Computed values

transition-state theory on r2SCAN+rVV10 (no better than guessing on published processes) gives the initial uptake of MoCl5 after the inhibitor 1-octanethiol (100 Pa; a layer with a one-molecule gap in each cell wherever it stays) on Mo(110) (bare) against a-Si3N4 terminated by NH2 at 4.3 per nm² and NH at 4.3 per nm² (10 Pa precursor partial pressure) (remark: this method missed its lab check on sticking probabilities; first steps on ideal surfaces, not a film's selectivity; one patch of a glass that a learned potential made; the slab has a lower form; this approach missed its lab check on selectivity; uptake on Mo(110) is rough; uptake on Si3N4 may be too high) a log10 of the uptake rate on Mo(110) over that on Si3N4 (400 °C) of -2.0 and a log10 of the uptake rate on Mo(110) over that on Si3N4 (550 °C) of -2.0.